the reaction CHCHCHCHC* → CCHCHCHC* + H* on Ir(211) / harmonic transition-state theory on optB88-vdW//rev-vdW-DF2 (remark: the same calculation in rev-vdW-DF2 missed its lab check on barriers) / log10 of the forward rate coefficient in s⁻¹ at 200 °C: 10.4 / log10 of the forward rate coefficient in s⁻¹ at 300 °C: 11.0 / log10 of the forward rate coefficient in s⁻¹ at 400 °C: 11.4 / log10 of the backward rate constant in site⁻¹ s⁻¹ at 300 °C and unit coverages: 8.1
the reaction cyclo[C(CCH3)CHCHCHCH]* → cyclo[C(CCH3)CCHCHCH]* + H* on Si-terminated CoSi2(111) / r²SCAN+rVV10//rev-vdW-DF2 (remark: the same calculation in rev-vdW-DF2 missed its lab check) / energy barrier for the surface reaction from the adsorbed initial state: 0.51 eV
monoclinic gallium oxide, Na at the Ga position, Wyckoff position 4i, 6-fold coordinated by O, average bond length 1.99 Å / DD-RSH-CAM / luminescence band width at 300 K for capture of an electron by the defect with charge -1: 0.74 eV
densified SiO$_{2}$ glass, one CO2 molecule, guest stationary in the most stable position of one cell, its centre 2.53 Å from the nearest atom of the empty glass, nearest guest–host pair C–O at 2.66 Å / r²SCAN+rVV10 (remark: the glass is a bond-switching model) / highest harmonic frequency from the guest-only partial Hessian: 2420 cm^-1 / ω$_{harm}$ of the guest (2nd highest mode, fixed host): 1360 cm^-1 / 3rd highest guest harmonic frequency in the frozen-host approximation: 630 cm^-1 / 4th highest harmonic frequency from the guest-only partial Hessian: 620 cm^-1 / 5th highest harmonic frequency from the guest-only partial Hessian: 190 cm^-1 / 6th highest harmonic frequency from the guest-only partial Hessian: 180 cm^-1
dimer-reconstructed Si(100)-(2×1) surface with each dimer atom capped by one H, etch step H2O2(g) → H2O (near the surface, with no covalent bond to it) + O (on a further Si and a further Si), with the surface's Si-Si parted (the first reaction of H2O2 near the Si-Ge back bond of (*Ge)2(*GeH)SiH; Ge in place of three of the site's Si neighbours), surface area of 1.18 nm² per cell / rev-vdW-DF2//r²SCAN+rVV10 (remark: r2SCAN+rVV10 missed its lab check on barriers; another bond may react more easily) / E$_{a}$ from the adsorbed state: 0.57 eV / transition state energy with respect to the separated reactants: 0.30 eV / reverse activation barrier, E$_{a}$,rev: 4.93 eV / overall energy barrier (largest energy rise from any state to any later state): 0.57 eV
the gas-phase dissociation SiF3(NH3)⁻ (in loosely held pieces) → SiF3⁻ + NH3 / ωB97M-V//ωB97X-D3(BJ) (remark: not checked against measurements) / E$_{diss}$ at 0 K: 0.28 eV
Pca2₁ Hf$_{0.5}$Zr$_{0.5}$O$_{2}$ with 6.25% Y on cation sites, compensated by vacancies on 1.56% of O sites, film orientation (111), biaxial strain -1%, one Hf$_{15}$Zr$_{15}$Y$_{2}$O$_{63}$ SQS, switching path: uniform, via Pbcm, oxygen through the cation planes / HSE06 on r²SCAN+rVV10 geometries (remark: not checked against measurements) / polarisation switching barrier: 170.5 meV per formula unit
the gas-phase dissociative electron attachment e⁻ + WBr4 → WBr3⁻ + Br / B2GP-PLYP-D3(BJ)//ωB97X-D3(BJ) (remark: not checked against measurements) / thermochemical threshold at 0 K: 1.51 eV
surface reaction (CH$_{3}$)$_{3}$CNH$_{2}$_ads → CH$_{3}$C(CH$_{2}$)(CH$_{3}$)NH$_{2}$_ads + H_ads on single-crystal Cu(111) / rev-vdW-DF2 / transition-state C–H bond length for the bond being broken: 1.77 Å / magnitude of the TS imaginary frequency with the slab atoms held fixed: 881 cm^-1 / transition-state net Bader charge of the adsorbate: -0.14 e / zero-point energy contribution to the forward activation barrier: -0.19 eV
monoclinic HfO2 in P21/c, P on O's site, on the O site with 4 Hf neighbours at a mean 2.20 Å, net spin 0 μB at charge +3 and 1 μB at charge +2, in a metastable form at charge +2 / HSE06 (remark: it has rearranged away from the named sites; one charge is never the lowest (negative U); such values missed their lab check) / lattice relaxation energy in charge state +3, starting from the relaxed structure of charge state +2: 1.17 eV / S (q = +3, from the q = +2 geometry): 39 / effective phonon energy ħΩ in charge state +3, along the +3/+2 configuration coordinate: 25 meV / lattice relaxation energy in charge state +2, starting from the relaxed structure of charge state +3: 1.02 eV / S (q = +2, from the q = +3 geometry): 32 / effective phonon energy ħΩ in charge state +2, along the +3/+2 configuration coordinate: 26 meV
gas-phase reaction SbCl3(NHMe2) → SbCl3 + HNMe2 / a collision-limit estimate on r²SCAN-D4//PBE0-D3(BJ) (remark: not checked against measurements) / upper-bound log10 k(p→∞) at 200 °C, with k in s⁻¹: 11.6 / upper-bound log10 k(p→∞) at 300 °C, with k in s⁻¹: 12.8
gas-phase dissociation ZnMe(iBu) → Zn(iBu) + CH3 / ωB97M-V//ωB97X-D3(BJ) (remark: not checked against measurements) / BDE(0 K): 3.13 eV
Σ33 (554)[1-10] symmetric tilt grain boundary in bcc Mo / PBEsol + Landauer transport (remark: the same calculation in r2SCAN missed its lab check) / specific resistance: 0.792 fΩ m² / mean electron reflection probability: 49.8 % / Landauer G/A: 0.6283 ×10¹⁵ S/m²
cyclo[CH2CH2CH2CHCH] adsorbed on Si-terminated ZrSi2(021) (axes c < a < b) / r²SCAN+rVV10//rev-vdW-DF2 (remark: the same calculation in rev-vdW-DF2 missed its lab check on binding energies) / harmonic Gibbs free energy of adsorption at 10 Pa and 200 °C: -0.13 eV / harmonic Gibbs free energy of adsorption at 10 Pa and 300 °C: 0.15 eV / harmonic Gibbs free energy of adsorption at 10 Pa and 400 °C: 0.43 eV
the reaction AlHCl2* → AlHCl* + Cl* on Al/Co-terminated CoAl(110) / RPBE//rev-vdW-DF2 / energy barrier for the surface reaction from the adsorbed initial state: 0.19 eV / apparent activation energy relative to the gas-phase reactant: -1.80 eV
W (110), bare, reaction [S]* + Zr(NMe2)4 → NMe2* + [S]Zr(NMe2)3* (Zr(NMe2)4 = tetrakis(dimethylamido)zirconium) at a full inhibitor layer of butanethiol (bound by BuSH → C4H9* + S* + ½ H2; 2.7 per nm²), A = 1.48 nm² per cell / rev-vdW-DF2//r²SCAN+rVV10 (remark: not checked against measurements; from a constrained structure, not a true saddle) / E$_{TS}$ relative to the separated reactants: 0.44 eV / activation barrier relative to the adsorbed state: 0.96 eV
the reaction Ti(NH2)(Cp)* → TiCp(NH)* + H* on N/Ti-terminated TiN(100) / rev-vdW-DF2 / transition-state N–H bond length for the bond being broken: 1.40 Å / magnitude of the TS imaginary frequency with the slab atoms held fixed: 1403 cm^-1 / transition-state net Bader charge of the adsorbate: 0.19 e / zero-point energy contribution to the forward activation barrier: -0.15 eV
amorphous In-Ga-Zn oxide (In:Ga:Zn = 2:3:1), O atom (bonded to 2 Ga and 1 Zn at 1.78 to 2.00 Å), defect-free, quenched sample 1 / r²SCAN with semicore states (remark: such values missed their lab check; a learned potential made the glass) / electric quadrupole coupling constant C_Q of the O-17 nucleus: -3.82 MHz
a regular Al-O bond near the interface of amorphous Al2O3 on amorphous In3GaZn2O8, 0.0 Å into the amorphous Al2O3 from interface 1, total charge 0, reaction: among the atoms of Al-O + H2, a step that breaks In-O, In-O, Zn-O, O-Al, O-Al, Al-O and H-H and forms Ga-H, Ga-O, In-H, Zn-O, Zn-O, O-Al, O-H and Al-O / RPBE + transition-state theory with a kT/h prefactor (remark: one path at one site in one model; a more direct path may be much lower; may include a change elsewhere in the stack; not checked against measurements) / log10 k$_{f}$ (k$_{f}$ in s⁻¹, ZPE-corrected) at 125 °C: -18.4 / log10 k$_{f}$ (k$_{f}$ in s⁻¹, ZPE-corrected) at 400 °C: -5.4 / log10 of the ZPE-corrected reverse rate constant in s⁻¹ at 125 °C: -15.4 / log10 of the ZPE-corrected reverse rate constant in s⁻¹ at 400 °C: -3.6
Hf(N(CH3)2)Cp adsorbed on Hf/N-terminated HfN(100) / rev-vdW-DF2 (remark: the program warned about an electronic state) / Bader charge on the adsorbate (net): -0.18 e / ΔΦ (after minus before adsorption) at one adsorbate per 1.03 nm²: 0.00 eV / highest unscaled harmonic adsorbate frequency ω$_{max}$: 3150 cm^-1
clean NiAl(110) surface, C atom (bonded to 3 H and C; one of 3 alike) of intact adsorbed GaEt3, areal coverage of 1.08 per square nanometer / r²SCAN+rVV10 (remark: at best metastable, as a reacted form is lower) / smallest bonded C–H distance: 1.09 Å / longest C–H bond: 1.10 Å / r(C-C): 1.53 Å / height along the surface normal, measured from the adsorbate-free slab's topmost heavy atom: 3.2 Å
an N dangling bond (backed by two Si) near the interface of Si3N4 on the polar faces of GaN, 2.7 Å into the amorphous Si3N4 from interface 1, the Ga face, (0001), of GaN against Si3N4, total charge 0, reaction: N-H + H′2 → N-H′ + HH′ / HISS (remark: one path at one site in one model; the bonds that change differ from those named; an end point may not be fully relaxed; more than one step, with one saddle converged; not checked against measurements) / reverse energy barrier: 1.42 eV
thermal ALD of Ru on Ru(0001) using Ru(Me-amd)2(CO)$_{2}$ and HCOOH, doses: 10 Pa for 2 s then 100 Pa for 10 s, with 5 s purges, Me-amd: N,N'-dimethylacetamidinate / a mean-field microkinetic model on rev-vdW-DF2 (worse than guessing on published processes) (remark: this model missed its lab check; the model has no sink for the precursor's carbon, so any that stays limits growth; self-limited growth, with solid C favoured) / net number of Ru atoms deposited per unit area per cycle at 300 °C: 1.5 atoms/nm²
gas-phase reaction SiH(NMe2)3 → SiH(NMe2)2 + NMe2 / ωB97M-V//PBE0-D3(BJ) (remark: not checked against measurements) / bond strength as the dissociation enthalpy at T = 298 K: 410.5 kJ/mol / free energy change ΔG for the reaction at 298 K, 1 bar: 349 kJ/mol / free energy change ΔG for the reaction at 500 K, 1 bar: 306 kJ/mol / free energy change ΔG for the reaction at 700 K, 1 bar: 264 kJ/mol